DFT results

- (101) surface of α-cristobalite SiO2 with a single-silanol density of 4.9 nm⁻², etch step (*O)3Si(NH2) + H2O(g) → (*O)2Si(NH2)(OH) + *OH (H2O breaking the Si-O back bond), 1.63 nm² cell: HSE06-D3(BJ)//r2SCAN+rVV10 (remark: not checked against measurements) adsorption energy E_ads before reaction (negative = exothermic) -0.73 eV